r2SCAN predicts that the (10-11) surface plane of hexagonal ScMoN2 (space group P63/mmc, #194) has a surface formation energy of 1.22 J m-2.
r2SCAN gives Mg4ZnTi15N20 (space group P4/m) a shear modulus G of 201 GPa and an E-modulus of 483 GPa.
r²SCAN+rVV10 gives cubic thallium hexafluorosilicate (space group Fm-3m, #225) a magnetic moment of 0.00 Bohr magnetons per atom.
r²SCAN+D4 predicts that rhombohedral Ge3Si2As (space group R-3m, #166) has a magnetic moment of 0.00 Bohr magnetons per atom.